RPBE run on Cu diffusion along the coincidence interface of Ru(0001) with bcc Ta(110), domain matching at 6:5 surface unit cells, 19.5° twist, Ta carrying strains of 0.2% and -1.8% (remark: the same calculation in r2SCAN missed its lab check; an idealized interface; metastable, as the host can rebuild around the defect; may depend on the cell's width) finished: diffusion barrier of the Cu interstitial or interstitialcy along [01-10] = 1.15 eV
optB88-vdW//rev-vdW-DF2 run on the reaction SiH3CH3* → SiH2CH3* + H* on Ni/Si-terminated NiSi(111) precovered with 1.9 acac per nm², 1.54 nm² cell, acac: acetylacetonate (remark: the same calculation in rev-vdW-DF2 missed its lab check on clean surfaces' barriers) finished: activation energy (Ea) relative to the adsorbed reactant state = 0.32 eV, reverse activation barrier from the separately adsorbed products = 1.19 eV, apparent activation barrier, referenced to the gas-phase reactant = -0.19 eV
r2SCAN+rVV10//rev-vdW-DF2 run on the reaction acac* + H2O2* → Hacac* + OOH* on Pt(111), Hacac: acetylacetone (enol), acac: acetylacetonate (remark: the same calculation in rev-vdW-DF2 missed its lab check; a lower minimum lies just before the saddle; the top lies below the separated reactants or products) finished: activation energy relative to the separately adsorbed reactants = -0.18 eV
PBE0-D3(BJ)//ωB97X-D3(BJ) run on the gas-phase protolysis TaCl5 + PH3 → Ta(PH2)Cl4 + HCl (remark: the same calculation in ωB97M-V missed its lab check on activation energies; the saddle lies below the separated products) finished: ΔH‡(298 K) relative to separated reactants on the singlet surface = 73.0 kJ mol⁻¹
ωB97M-V/SMD//B3LYP-D4 run on aqueous HF + H3PO4 etch step that breaks the Si-O bond of the SiO2 model cluster Si(OSiH3)3-OSiH3, with 3 extra water molecules treated explicitly, 1 mol L⁻¹ preassembled etchant, via an associative pathway (remark: this method missed its lab check) finished: Gibbs free energy change from the separated reactants to the product complex at 25 °C = 25.0 kJ mol⁻¹
r²SCAN run on amorphous multicomponent oxide with In, Ga and Zn cations in a mole ratio of 3:1:1, O atom (bonded to 4 In; 3.39 Å from the defect) at interstitial H (charge -1; as H on metal; nearest metals In at 1.8 Å, In at 1.9 Å, In at 3.1 Å, In at 3.3 Å and Ga at 3.4 Å) (remark: such values missed their lab check; a learned potential made the glass; usually not the lowest form at this charge) finished: ¹⁷O quadrupole coupling constant (C_Q) = 2.00 MHz, asymmetry parameter η of the electric field gradient tensor = 0.82
HSE06 run on zinc-blende SiGe (F-43m), Mn on Si's site, an ordered alloy, charge +1, spin 1, about Td symmetry, nucleus: Ge with 4 Si at 2.40 to 2.41 Å, 6.07 Å from the atom with the most spin, mean of 12 alike (remark: may be spin-contaminated; the isotropic part lacks core polarization) finished: isotropic ⁷³Ge hyperfine constant = 0.34 MHz, ⁷³Ge dipolar hyperfine constant T (A∥ = a_iso + 2T) = 0.83 MHz
r²SCAN run on amorphous In-Ga-Zn oxide (In:Ga:Zn = 1:3:2), O atom (bonded to 1 In, 1 Ga and 2 Zn; 2.79 Å from the defect) at an O vacancy holding one H (charge -1; as H on metal; the missing O was bonded to 2 Ga and 1 Zn; nearest metals Ga at 1.6 Å, Zn at 1.7 Å, Ga at 1.9 Å, Ga at 2.9 Å and Zn at 3.4 Å) (remark: not checked against measurements; a learned potential made the glass; it may ionize in a larger cell; metals trap two of the electrons, and in HSE06 such forms are almost never as stable as charge +1; without the cell's charged background, about 0.2 eV higher per unit of positive charge; with the core hole its sign may differ) finished: ΔEB(O 1s, initial state) with respect to the pristine-film O average = 0.06 eV, defect-induced initial-state shift in the O 1s binding energy of the same atom = -0.23 eV